First-principles data

Crystal	Space group	Theory	Remark	Highest zone-center phonon frequency [cm-1]
nickel gallium oxide Ni2GaO4	Fd-3m, No. 227	r²SCAN+U	without LO-TO splitting	689
manganese chromium sulfide Mn3CrS6	R-3, No. 148	r2SCAN	without LO-TO splitting	315
vanadium antimonide V5Sb4	I4/m, No. 87	r2SCAN	without LO-TO splitting	280
Sr5N2Se2	C2/m	r²SCAN+rVV10	without LO-TO splitting	375
In2BiSbO8	Cmmm, No. 65	r2SCAN	without LO-TO splitting	735
bismuth iron oxide Bi2Fe2O7	Fd-3m, No. 227	r²SCAN+U	has imaginary modes; without LO-TO splitting	523
samarium tin fluoride SmSnF7	P21/c, No. 14	r2SCAN	without LO-TO splitting	647
MoW2Se2S4	P-6m2, No. 187	r²SCAN+rVV10	without LO-TO splitting	434
Ca3Si2P4	P21/c, No. 14	r2SCAN	without LO-TO splitting	517
TiFeAs	P-62m	r2SCAN	without LO-TO splitting	305
BiMgVO5	P21/c	r2SCAN	without LO-TO splitting	912
SrB4S7	Pmn21, No. 31	r2SCAN	without LO-TO splitting	782
sodium erbium chloride Na3ErCl6	P21/c, No. 14	r²SCAN+rVV10	without LO-TO splitting	281
SrTiF6	Fm-3m	r2SCAN	has imaginary modes; without LO-TO splitting	643
lanthanum ruthenium aluminum boride LaRu2Al2B	P4/mmm, No. 123	r2SCAN	without LO-TO splitting	545
NaH3Se2O6	P21/c, No. 14	r2SCAN	has imaginary modes; without LO-TO splitting	2848